Computed values

Crystal & Symmetry & System & Theory & Remark & Result & experiment \\
\hline
H–Si–S–Si(NH)–OCH3 dimers at −1% strain & - & - & VASP (PBE, half hole) & - & O 1s binding energy shift 0.09 eV; left-atom Si 2p BE shift 0.83 eV & - \\
SrCN2 & I4/mcm & - & r²SCAN+rVV10 & - & total magnetic moment per atom 0.00 μ_B/atom & - \\
BaCeAs2 & R-3m & (10-17) surface & r²SCAN+rVV10 & - & specific surface energy 0.84 J m⁻² & - \\
Ru: the Ru(0001) surface with 1 C and 3 O added, structure 74fc9d & - & - & our DFT code (PBEsol) & - & net change in energy since the start 0.00 eV & - \\
LuZrF7 & P21212 & - & r2SCAN & - & cell volume per atom 14.3 Å³/atom & - \\
BaCu4Se3 & Cmcm & element: Cu, temperature: 600, vacancies: 0 & PET-MAD corrected by r²SCAN, by classical dynamics & - & logarithm of the copper tracer diffusion coefficient D* (or its upper limit) in the pristine crystal at 600 K -6.18 log₁₀ of cm²/s & - \\
ThZrAs & I4/mmm & - & r²SCAN+rVV10 & - & formation energy per atom -1.03 eV/atom & - \\
beta-Be (321) & - & - & r2SCAN & - & work function φ 4.79 eV & Be (P63/mmc): work function 4.98 eV (thermionic) \\
Na3GaF6 & P2_1/c & - & PET-MAD corrected by r²SCAN, by classical dynamics & an upper limit & log₁₀ of the sodium self-diffusion coefficient (or its upper limit) from molecular dynamics with a DFT-corrected interatomic potential at 600 K with 2% of Na sites vacant -7.16 cm²/s; logarithm of the sodium ion conductivity (or its upper limit) at 600 K with 2% vacancies on the sodium sublattice -2.16 log₁₀ of S/cm & - \\
CrMoO4(P2O7) & P21/m & - & r²SCAN+rVV10 & - & total magnetic moment per atom 0.00 μ_B/atom & - \\
La3AsS3 & C2 & - & r²SCAN+rVV10 & - & formation energy with respect to competing phases -13 meV/atom & - \\
CaOsSi3 & I4mm & - & r2SCAN & - & cell volume per atom 17.4 Å³/atom & - \\